DFT results

Compound; Symmetry; System; Theory; Calculated band gap [eV]
NbBC; P-6m2, no. 187; -; HSE06; 0.00
Ga2BP3; P3m1; (11-20) surface, 3.6 Å film; PBEsol; 1.72